DFT results

WC predicts that AuAlGa (110) (space group F-43m) (film thickness 8.5 Å) has a work function of 4.67 eV. PBE+D3(BJ) predicts that the neutral Vac_Se defect (site 1 of 3) in Nb2Se3Te (space group P3m1) (referenced to the elemental phases, 24 atoms per supercell, biaxial ε∥ = +1% in (0001)) has a formation energy of 2.70 eV.